Simulation summary

According to DFT-PBEsol, substitutional Zr on the Bi site (Zr_Bi) in LaBiAl2O6 in R32 (1 in every 4 substituted) (remark: doubtful) has a total spin moment per cell of 0.174 μ_B and a maximum site-projected spin moment of 0.024 μ_B.